β-Ga₂O₃ (C2/m), Tc substitutional on Ga, Ga site with 4 O ligands, mean bond length 1.84 Å, net spin moment 1 μB when the charge is +3 and 2 μB when it is +2, metastable geometry at charge +2 by DD-r²SCAN → triple donor level (+2/+3) above E_v 1.46 eV, triple donor level (+2/+3) below E_c 4.08 eV
H_ad on free-standing ML GaS by rev-vdW-DF2 (remark: the same atoms are lower as another defect; such values missed their lab check) → transition level (-1/+1) above E_v 1.54 eV, transition level (-1/+1) below E_c 0.89 eV, (+1/-1) charge transition level relative to the vacuum level -4.90 eV
sinoite (Si2ON2), substitutional lithium on the silicon site (Li_Si) by r²SCAN with HSE06 band edges (remark: the host's gap may be too narrow; the carriers probably lie mostly on the host's atoms) → donor level (0/+1) above E_v 1.33 eV, donor level (0/+1) below E_c 5.29 eV
alpha-Al2O3 (R-3c), substitutional tantalum on the aluminum site (Ta_Al), in its lowest form at each charge by DD-r²SCAN (remark: not checked against measurements) → double donor level (+1/+2) above E_v 5.33 eV, pressure coefficient of the (+2/+1) charge transition level with respect to the valence band edge -1 meV/GPa, ∂(E_CBM − ε(+2/+1))/∂P 51 meV/GPa
tungstenite (WS2) (P6_3/mmc), substitutional nickel on the tungsten site (Ni_W) by HSE06 hybrid DFT (remark: less sure for a partly filled d or f shell; a lower state may be missing; this method missed its lab check) → acceptor level (-1/0) above E_v 0.57 eV, acceptor level (-1/0) below E_c 1.02 eV
O at an interstitial site in amorphous Ga-Zn oxide (Ga:Zn = 5:1 at. ratio), at a site where it rests at charge 0 as a peroxide ion, with O bonded to Ga at 2.06 Å, Ga at 2.07 Å, and O bonded to Ga at 1.93 Å, Ga at 2.06 Å by HSE06 hybrid DFT (remark: a learned potential made the glass; not checked against measurements, and a related check on crystals missed; one site in one model) → transition level (-2/0) above E_v 1.71 eV
m-ZrO2, chlorine-nitrogen pair (Cl_O–N_O), in its lowest form at each charge by HSE06 hybrid DFT (remark: its two charges lie on unlike sites or axes; not checked against measurements) → acceptor level (-1/0) above E_v 4.98 eV, pressure coefficient of the (0/-1) charge transition level with respect to the valence band edge 5 meV/GPa, ∂(E_CBM − ε(0/-1))/∂P -8 meV/GPa
bromine atom replacing selenium in a free-standing 2H-MoSe2 monolayer by rev-vdW-DF2 (remark: such values missed their lab check) → donor level (0/+1) above E_v 0.99 eV, donor level (0/+1) below E_c 0.50 eV, (+1/0) charge transition level relative to the vacuum level -4.54 eV, acceptor level (-1/0) above E_v 1.70 eV, acceptor level (-1/0) below E_c -0.20 eV, (0/-1) charge transition level relative to the vacuum level -3.84 eV
3C-SiC, arsenic interstitial (As_i) by DD-RSH-CAM (remark: a lower state may be missing; a less sure level; the guest may have taken a host atom's site; this method missed its lab check) → double donor level (+1/+2) above E_v 1.32 eV, double donor level (+1/+2) below E_c 1.12 eV, donor level (0/+1) above E_v 2.41 eV, donor level (0/+1) below E_c 0.04 eV
HfZrO4 (Pc), Cu on Hf's site, net spin 3 μB at charge +2 and 4 μB at charge +1, in a metastable form at charge +2 by DD-r²SCAN (remark: the same atoms are lower as another defect; may be a broken-symmetry spin state; one charge is never the lowest (negative U); the spin is unsure; the host itself traps this carrier about as well) → double donor level (+1/+2) above E_v 0.77 eV, double donor level (+1/+2) below E_c 5.56 eV
O interstitial in amorphous In-Ga-Zn-O (In:Ga:Zn = 1:2:1), at a site where it rests at charge 0 as a peroxide ion, with O bonded to Ga at 1.89 Å, Zn at 2.09 Å, and O bonded to Zn at 2.03 Å, In at 2.16 Å by HSE06 hybrid DFT (remark: a learned potential made the glass; not checked against measurements, and a related check on crystals missed; one site in one model) → transition level (-2/0) above E_v 1.76 eV
m-HfO2, substitutional lithium on the hafnium site (Li_Hf), net spin 1 μB at charge -2 and 0 μB at charge -3 by HISS (remark: one charge is never the lowest (negative U); this method missed its lab check) → triple acceptor level (-3/-2) above E_v 2.02 eV, triple acceptor level (-3/-2) below E_c 4.56 eV
interstitial metal atom, In, in organosilicate low-k dielectric (SiCOH) with [CH3]/[Si] = 2/3, mean over cells' lowest sites by DD-PBE0 on r²SCAN geometries (remark: not checked against measurements; the glass is a bond-switching model) → double donor level (+1/+2) above E_v 1.81 eV, donor level (0/+1) above E_v 6.85 eV
cubic BN, phosphorus interstitial (P_i) by G0W0 from r²SCAN + r²SCAN relaxation energies (remark: a lower state may be missing; an unsure finite-size correction; the host's gap may be too narrow; the guest may have taken a host atom's site; not converged with the cell's size; not checked against measurements) → transition level (+1/+3) above E_v 2.20 eV
Al_i in a-SiOCN:H (11% H), mean over cells' lowest sites by PBEsol on r²SCAN geometries (remark: not checked against measurements; the glass is a bond-switching model) → transition level (+1/+3) above E_v 0.26 eV, donor level (0/+1) above E_v 2.65 eV
α-quartz SiO2 (P3221), Al on Si's site, in its lowest form at each charge by HSEsol (remark: not checked against measurements) → donor level (0/+1) above E_v 0.15 eV, pressure coefficient of the (+1/0) charge transition level with respect to the valence band edge -6 meV/GPa, ∂(E_CBM − ε(+1/0))/∂P 110 meV/GPa
tantalum substituting for molybdenum in a free-standing 2H Janus MoSSe single layer by r²SCAN+rVV10 + spin-orbit coupling (remark: such values missed their lab check) → donor level (0/+1) above E_v -0.25 eV, donor level (0/+1) below E_c 1.85 eV, (+1/0) charge transition level relative to the vacuum level -6.07 eV, acceptor level (-1/0) above E_v 0.47 eV, acceptor level (-1/0) below E_c 1.13 eV, (0/-1) charge transition level relative to the vacuum level -5.35 eV
rhombohedral AlF3, substitutional antimony on the aluminum site (Sb_Al) by HSE06 hybrid DFT (remark: the host's gap may be too narrow) → transition level (-2/0) above E_v 9.09 eV, transition level (-2/0) below E_c 1.45 eV
an adatom of Cu on free-standing monolayer InSe by HSE06 hybrid DFT (remark: the same atoms are lower as another defect; such values missed their lab check) → donor level (0/+1) above E_v 1.78 eV, donor level (0/+1) below E_c 0.48 eV, (+1/0) charge transition level relative to the vacuum level -4.65 eV, acceptor level (-1/0) above E_v 1.99 eV, acceptor level (-1/0) below E_c 0.28 eV, (0/-1) charge transition level relative to the vacuum level -4.44 eV
zinc-blende InP (F-43m), Ga on P's site, net spin 2 μB at charge +2 and 3 μB at charge +1 by r2SCAN meta-GGA (remark: one charge is never the lowest (negative U); the same atoms are lower as another defect; the spin is unsure; one charge would lose its carrier to a band; this method missed its lab check) → double donor level (+1/+2) above E_v -0.15 eV, double donor level (+1/+2) below E_c 1.18 eV
rutile MgF2 (P4_2/mnm), zinc interstitial (Zn_i) by G0W0 from r²SCAN + r²SCAN relaxation energies (remark: a lower state may be missing; the guest may have taken a host atom's site; an unsure finite-size correction; the host's gap may be too narrow; not converged with the cell's size; not checked against measurements) → transition level (0/+2) above E_v 8.52 eV
tetragonal SnO, substitutional aluminum on the tin site (Al_Sn) by DD-RSH-CAM + a hydrogenic model with r²SCAN's band mass (remark: an unsure finite-size correction; the host's gap may be too wide; this method missed its lab check) → donor level (0/+1) above E_v 0.49 eV, donor level (0/+1) below E_c 0.01 eV
cuprite Cu2O, substitutional hafnium on the copper site (Hf_Cu) by HSE06 hybrid DFT (remark: spin-orbit coupling matters here, and is left out; less sure for a partly filled d or f shell) → transition level (+1/+3) above E_v 0.62 eV, transition level (+1/+3) below E_c 1.41 eV
zinc-blende Ge0.5Si0.5, substitutional rhenium on the silicon site (Re_Si) by r²SCAN with HSE06 band edges (remark: spin-orbit coupling matters here, and is left out; less sure for a partly filled d or f shell) → donor level (0/+1) above E_v 0.12 eV, donor level (0/+1) below E_c 0.98 eV, acceptor level (-1/0) above E_v 0.41 eV, acceptor level (-1/0) below E_c 0.68 eV
Si, indium–vacancy pair (In_Si–V_Si), net spin 2 μB at charge -1 and 1 μB at charge -2 by HISS (remark: it has rearranged away from the named sites; the spin is unsure; this method missed its lab check) → double acceptor level (-2/-1) above E_v 1.36 eV, double acceptor level (-2/-1) below E_c 0.06 eV
AlAs, silicon-hydrogen pair (Si_Al–H_i), in its lowest form at each charge by HSE06 hybrid DFT (remark: the pair may not be bound; not checked against measurements) → transition level (0/+2) above E_v 0.53 eV, pressure coefficient of the (+2/0) charge transition level with respect to the valence band edge -30 meV/GPa, ∂(E_CBM − ε(+2/0))/∂P 9 meV/GPa
ordered Ga0.125Al0.875N (Cm), substitutional arsenic on the aluminum site (As_Al), an ordered alloy, on the 2a site with 4 N neighbours at a mean 1.90 Å by r²SCAN with HSE06 band edges (remark: the host's gap may be too narrow) → transition level (0/+2) above E_v 3.14 eV, transition level (0/+2) below E_c 2.09 eV
wurtzite GaN (P63mc), Sr on Ga's site, net spin 1 μB at charge 0 and 0 μB at charge -1 by r2SCAN meta-GGA (remark: this method missed its lab check) → acceptor level (-1/0) above E_v 0.36 eV, acceptor level (-1/0) below E_c 2.00 eV
substitutional O at one Te site next to a vacant Te site in the same Te plane of freestanding single-layer 2H-MoTe2 by r²SCAN+rVV10 (remark: such values missed their lab check) → double acceptor level (-2/-1) above E_v 1.75 eV, double acceptor level (-2/-1) below E_c -0.58 eV, (-1/-2) charge transition level relative to the vacuum level -3.32 eV
rutile TiO2 (P42/mnm), Se on O's site by r²SCAN with HSE06 band edges (remark: an unsure finite-size correction; the host's gap is unsure) → transition level (+4/+6) above E_v 2.03 eV, transition level (+4/+6) below E_c 1.34 eV
AlN, substitutional cadmium on the aluminum site (Cd_Al), net spin 1 μB at charge 0 and 0 μB at charge -1 by DD-r²SCAN → acceptor level (-1/0) above E_v 1.47 eV, acceptor level (-1/0) below E_c 5.17 eV
CH_S defect in free-standing single-layer 2H-MoS2 by r²SCAN+rVV10 (remark: such values missed their lab check) → acceptor level (-1/0) above E_v 0.46 eV, acceptor level (-1/0) below E_c 1.31 eV, (0/-1) charge transition level relative to the vacuum level -5.70 eV